{"compound": "Mo1 Si2", "system": "ledge along [1-11] on the (110)-oriented surface, C11b structure, unreconstructed, one layer high, from the vicinal (4 3 -1) surface with terraces 13.7 Å wide, third lowest-energy edge termination in PBEsol at midway chemical potentials, whose least coordinated atom is Mo with 5 neighbours, with 1 fewer Si atom per period than the crystal and its terraces would have, for the Mo atom with 5 neighbours within 3.13 Å", "method": "PBEsol", "outward displacement from the bulk position normal to the vicinal surface [angstrom]": -0.14, "mean bond strain with respect to the bulk crystal [%]": -4.0, "centroid of the occupied d-projected DOS with respect to E_F [eV]": -1.93}
{"compound": "amorphous HfO2 with 6.7 OH per nm²", "system": "reaction PH2(tBu) → PH(tBu)* + H* (PH2(tBu) = (tert-butyl)phosphine), 1.19 nm² cell", "method": "ωB97M-V//r2SCAN+rVV10", "remark": "not checked against measurements; one patch of a glass that a learned potential made", "reaction energy from the separated reactants to the adsorbed products [eV]": 0.81}
{"compound": "reaction of H3O⁺(aq) with the low-k SiOCH model cluster Si(OSiH3)2(OH)-CH3 that hydrolyzes the Si–C bond", "system": "1 M etchant, +3 explicit H2O, dissociative route", "method": "PBE0-D3(BJ)/SMD//B3LYP-D4", "remark": "this method missed its lab check; in ωB97M-V/SMD it lies below a neighboring minimum, so is no barrier from that side; probably too high, as the hydronium must stay beside the bond", "Gibbs energy of the second transition state relative to the separated reactants (Si-C forms and H transfer, 25 °C) [kJ/mol]": 181.1}
{"compound": "interstitial oxygen in amorphous indium gallium oxide (In:Ga = 1:1)", "system": "at a site where it rests at charge 0 as a peroxide ion, with O bonded to In at 2.19 Å, In at 2.24 Å, Ga at 2.33 Å, and O bonded to Ga at 1.87 Å, In at 2.36 Å", "method": "HSE06", "remark": "a learned potential made the glass; not checked against measurements, and a related check on crystals missed; a single hole may be bound too weakly; one site in one model", "(−/0) CTL below the CBM [eV]": 0.71, "(2−/−) CTL below the CBM [eV]": 0.91, "(−/0) CTL above the VBM [eV]": 1.80, "(2−/−) CTL above the VBM [eV]": 1.59}
{"compound": "two-atom system of uncharged O and Fe in free space", "system": "lowest state identified, atoms colliding head-on, vs. initial relative kinetic energy", "method": "scalar-relativistic ωB97M-V", "remark": "not checked against measurements", "distance of closest approach at 1000 eV [angstrom]": 0.3757, "distance of closest approach at 3000 eV [angstrom]": 0.2335}
{"compound": "gas-phase reaction In(NEt2)3 → InH(NEt2)2 + EtN=CHMe", "method": "PBE0-D3(BJ)", "remark": "not checked against measurements", "H_TS − H_reactants at 298 K, single step [kJ/mol]": 140.2, "one-step activation entropy at 298 K and 1 bar [J/(mol K)]": -11}
{"compound": "low-density non-crystalline InGaZnO4 (mass density 5.24 g/cm³)", "system": "Zn atom (neighbours O at 1.96, 1.96 and 2.08 Å; nearest metal Zn at 2.89 Å; 1.95 Å from the defect) at an O vacancy holding one H (charge 0; as H on metal; the missing O was bonded to 1 Ga and 2 Zn; nearest metals Ga at 1.8 Å, Zn at 1.9 Å, Zn at 2.1 Å, Zn at 2.8 Å and Zn at 3.8 Å)", "method": "HSE06 on r2SCAN geometries", "remark": "not checked against measurements; a learned potential made the glass; it may ionize in a larger cell; the isotropic part lacks core polarization; this form is never the stable one in HSE06", "contact hyperfine coupling to the Zn-67 nucleus [MHz]": 254, "smallest-magnitude principal component of the zinc-67 hyperfine interaction [MHz]": 245, "intermediate-magnitude ⁶⁷Zn A-tensor principal component [MHz]": 247, "⁶⁷Zn hyperfine coupling A_zz (largest-magnitude principal value) [MHz]": 269}
{"compound": "the reaction Al(CH2CHCH2)I* → AlI* + CH2CHCH2* on Al/Ni-terminated NiAl(110)", "method": "r2SCAN+rVV10//rev-vdW-DF2", "remark": "the same calculation in rev-vdW-DF2 missed its lab check; the saddle has no imaginary mode on a rigid slab", "E_TS − E_IS, with the adsorbed reactant as initial state [eV]": 0.28}
{"compound": "the reaction Al(hfac)* → Al* + hfac* on Ir(111)", "system": "hfac: hexafluoroacetylacetonate", "method": "rev-vdW-DF2", "remark": "this method missed its lab check", "E_TS − E_IS, with the adsorbed reactant as initial state [eV]": 1.53}
{"compound": "process NiOCl(g) + e⁻ → NiCl(g) + O⁺(g) + 2e⁻", "method": "PBE0-D3(BJ)//ωB97X-D3(BJ)", "remark": "not checked against measurements", "thermodynamic threshold (T = 0 K) [eV]": 17.34}
{"compound": "gas-phase dissociative ionization e⁻ + V(O)Me3 → VMe3⁺ (rearranged) + O + 2 e⁻", "method": "r2SCAN-D4//ωB97X-D3(BJ)", "remark": "not checked against measurements", "thermodynamic threshold (T = 0 K) [eV]": 13.86}
{"compound": "the second transition state in the aqueous cleavage of the Sn-O bond of Sn(OH)3-OIn(OH)2(H2O) (a cluster model of an oxide of In, Ga, Zn or Sn, such as IGZO or ITO) by F⁻", "system": "3 further explicit waters, etchant at 1 mol/L, a path on which the metal first binds the new group; at this point: Sn-O breaks", "method": "ωB97M-V/SMD//B3LYP-D4", "Sn-O WBO (bond to leaving group)": 0.06, "net atomic charge of the tin centre from intrinsic atomic orbitals [e]": 1.97, "IAO partial charge of the leaving oxygen atom [e]": -0.94}
{"compound": "clean bixbyite In2O3(111) surface", "system": "C atom (in C3H9Si; bonded to 3 H and Si; one of 3 alike) of reacted SiMe3Cl (split into C3H9Si (on O) and Cl (on In)), adsorbed at a surface density of 0.56 × 10¹⁴ per cm²", "method": "HSE06 ΔSCF on r2SCAN+rVV10 geometries", "remark": "its lab check passed, but had no case like this; other products may be lower", "BE(C 1s) relative to E_vac of the surface prior to adsorption (single-line experimental calibration) [eV]": 288.75}
{"compound": "gas-phase electron-impact dissociative ionization Al(AsH3) + e⁻ → Al⁺ + AsH3 + 2e⁻", "method": "r2SCAN-D4//ωB97X-D3(BJ)", "remark": "not checked against measurements", "thermodynamic threshold (T = 0 K) [eV]": 6.49}
{"compound": "gaseous AlH2(CH3O)", "method": "PBE0-D3(BJ)", "electric dipole moment [D]": 0.88, "orbital energy of the HOMO, ε_HOMO [eV]": -8.11, "calculated ΔE_HOMO-LUMO [eV]": 7.05, "ZPE [kJ/mol]": 144.9, "S_m° (T = 298 K) [J/(mol K)]": 296}
{"compound": "a shorted capacitor of wurtzite Al0.67Sc0.33N (0001) between Al-ended IrAl(001) electrodes", "system": "8 cation planes thick, ordered alloy with zigzag chains of the rarer cation, CsCl-type IrAl strained to fit the film, abrupt single-domain model, planes counted from the interface that the polarization points away from", "method": "r2SCAN+rVV10", "remark": "not checked against measurements; the electrode is strained by up to 5.7%", "N(E_F) in cation plane 1 [per eV per cation]": 0.075, "N(E_F) in cation plane 2 [per eV per cation]": 0.0038, "N(E_F) in cation plane 3 [per eV per cation]": 0.0012, "N(E_F) in cation plane 4 [per eV per cation]": 0.00016, "N(E_F) in cation plane 5 [per eV per cation]": 0.00012, "N(E_F) in cation plane 6 [per eV per cation]": 0.00066}